Ru₅Pt₃ (#187) was studied in PET-OMAD-S (machine-learned potential), where its average volume per atom equals 14 A^3/atom.
Within PET-OMat-S+D3(BJ) (machine-learned potential), GaAl₂N₃ (#129) (-1.2% biaxial strain parallel to (110)) is found to have an average lattice thermal conductivity at 300 K of 24.38 W/(m·K), a κph(300 K) perpendicular to the c axis of 26.05 W/(m·K), a lattice thermal conductivity parallel to c (300 K) of 21.04 W/(m·K) and an orientation-averaged phonon thermal conductivity at 300 K for isotopically pure material of 24.53 W/(m·K).